HF adsorbed on bare rutile SnO2(110), coverage 0.78 per nm², reacted: split into F (on Sn) and H (on O), 1 F-H bond opened | r2SCAN+rVV10 | nonlocal dispersion component of E_ads -0.12 eV